Calculated properties

Within r²SCAN, Sr2Au3Zn4Al (P-4m2) is found to have an electric field gradient Vzz at Sr of 2.49 ×10²¹ V/m², a η of the EFG at Sr of 0.01, a Sr quadrupolar coupling constant CQ (absolute value) of 18.4 MHz, a highest ν_NQR(Sr) of 3.06 MHz, an electric field gradient Vzz at Al of -1.63 ×10²¹ V/m² and a η of the EFG at Al of 0.00.